Computed values

hybrid DFT (HSE06) gives Sc on In's site in bixbyite In2O3 [Ia-3] (C2-symmetric In site, charge +2) a distance from Sc to O (the 2 nearest O) of 2.08 Å, a stretching force constant between Sc and O (the 2 nearest O) of 5.9 eV/Å², a distance from Sc to O (the 3rd to 4th nearest O) of 2.09 Å, a stretching force constant between Sc and O (the 3rd to 4th nearest O) of 6.2 eV/Å², a distance from Sc to O (the 5th to 6th nearest O) of 2.11 Å and a stretching force constant between Sc and O (the 5th to 6th nearest O) of 3.9 eV/Å².